Computed values

Sn₃Pd₄NiSr₂ (P4̄m2) was studied in r²SCAN, where its electrons per atom (filled shells, Ni 3d) equals 8.9, its band centre from the Fermi level (filled shells, Ni 3d) equals -1.38 eV, its electrons per atom (filled shells, Pd 4d) equals 9.4, its band centre from the Fermi level (filled shells, Pd 4d) equals -3.25 eV, its electrons per atom (filled shells, Sn 5s) equals 1.5 and its band centre from the Fermi level (filled shells, Sn 5s) equals -7.62 eV.

Y₂OC₂N₄ (C2/c) was studied in r²SCAN, where its electrons per atom (filled shells, N 2p) equals 3.9 and its band centre from the valence band top (filled shells, N 2p) equals -3.16 eV.

Within r²SCAN, RuW₃Ta₆ (P2₁/m) is found to have an electrons per atom (filled shells, Ta 5d) of 4.0, a band centre from the Fermi level (filled shells, Ta 5d) of -2.22 eV, an electrons per atom (filled shells, W 5d) of 5.0, a band centre from the Fermi level (filled shells, W 5d) of -2.14 eV, an electrons per atom (filled shells, Ru 4d) of 7.3 and a band centre from the Fermi level (filled shells, Ru 4d) of -2.96 eV.

Within r²SCAN, keutschite (Cu₂AgAsS₄) is found to have an electrons per atom (filled shells, As 4p) of 2.7, an electrons per atom (filled shells, S 3p) of 4.7 and a band centre from the valence band top (filled shells, S 3p) of -4.18 eV.

Within r²SCAN, MgIr6P4 (P-6m2) is found to have an electrons per atom (filled shells, Ir 5d) of 7.9, a band centre from the Fermi level (filled shells, Ir 5d) of -3.96 eV, an electrons per atom (filled shells, P 3p) of 3.5 and a band centre from the Fermi level (filled shells, P 3p) of -6.43 eV.

Tm₄Si₂O₇S₃ (I4₁/amd) was studied in r²SCAN, where its electrons per atom (filled shells, Tm 5d) equals 1.4, its band centre from the valence band top (filled shells, Tm 5d) equals -4.15 eV, its electrons per atom (filled shells, Si 3p) equals 0.9, its band centre from the valence band top (filled shells, Si 3p) equals -6.56 eV, its electrons per atom (filled shells, O 2p) equals 5.0 and its band centre from the valence band top (filled shells, O 2p) equals -4.93 eV.

Within r2SCAN+rVV10, NiSrBaGe (R3m) is found to have an electrons per atom (filled shells, Ba 5p) of 6.0, a band centre from the Fermi level (filled shells, Ba 5p) of -14.02 eV, an electrons per atom (filled shells, Ni 3d) of 9.0, a band centre from the Fermi level (filled shells, Ni 3d) of -1.56 eV, an electrons per atom (filled shells, Ge 4s) of 1.7 and a band centre from the Fermi level (filled shells, Ge 4s) of -8.37 eV.

Th₆NiCl₁₅ (Im3̄m) was studied in r2SCAN+rVV10, where its electrons per atom (filled shells, Ni 3d) equals 8.5, its band centre from the Fermi level (filled shells, Ni 3d) equals -3.37 eV, its electrons per atom (filled shells, Th 6d) equals 2.1, its band centre from the Fermi level (filled shells, Th 6d) equals -4.05 eV, its electrons per atom (filled shells, Th 5f) equals 0.5 and its band centre from the Fermi level (filled shells, Th 5f) equals -3.97 eV.